Calculated properties

Calculations on the aniline/Ni(111) adsorption system with a clean substrate surface (adsorbed without dissociation, 1.20/nm²) with rev-vdW-DF2 yield a shortest C(adsorbate)-Ni(surface) bond length of 2.03 Å.